Calculated properties

## ullmannite-type IrSbSe (space group P213), (210) surface, ending in Sb over Ir, from the bulk band edges
r²SCAN results
ionization potential: 5.4 eV

## L12 LiAl3, (1 1 0) surface, terminated by a half-occupied layer of LiAl over 2 Al
r²SCAN results
tensile surface stress averaged over directions: 0.9 N/m

## Ba6Y2W3O18 (space group R-3m, rhombohedral), (10-14) surface, terminated by Ba over O, from the bulk band edges
r²SCAN results
ionization potential: 4.7 eV

## cubic BaF2, Li interstitial defect
DD-RSH-CAM results
remark: further charges may be stable
transition level above valence band (+1/0): 10.60 eV
transition level below conduction band (+1/0): 1.86 eV

## NbAs1−xPx (x = 0.5) (space group I4_1md, tetragonal), disordered solid solution
r²SCAN results
mixing energy: 9.9 meV/atom
interaction parameter: 0.079 eV per shared site
density: 7.22 g/cm³
volume above Vegard's law: 0.0 %

## SrV3O8 (space group C2/m, monoclinic), (0 0 1) surface, terminated by a half-occupied layer of Sr over O, from the bulk band edges
r2SCAN+U results
ionization potential: 4.5 eV

## Ag2CdGeTe2Se2 (space group C2, monoclinic), (1 0 0) surface, terminated by a half-occupied layer of Ag over Te
r2SCAN+rVV10 results
surface energy: 0.3 J/m²

## Ag2SO3 (space group P2_1/c, monoclinic), (0 1 0) surface, terminated by Ag over Ag and O, from the bulk band edges
HSE06 results
electron affinity: 2.2 eV

## La3SbO3 (space group C2/m), (10-2) surface, ending in 2 O over LaO, from the bulk band edges
HSE06 results
electron affinity: 1.8 eV

## CdZnS2 (space group Pna21), interstitial H, in the growth that favours it most
r2SCAN with HSE06 band edges results
formation energy with Fermi level in mid gap: 1.58 eV

## Hf2.5Sc2.5Ge4 (space group Pnma, orthorhombic), disordered solid solution
r²SCAN results
energy of formation: -0.8 eV per atom

## AlB2-type YB2, (10-11) surface, terminated by B over Y
r²SCAN results
tensile surface stress averaged over directions: 2.6 N/m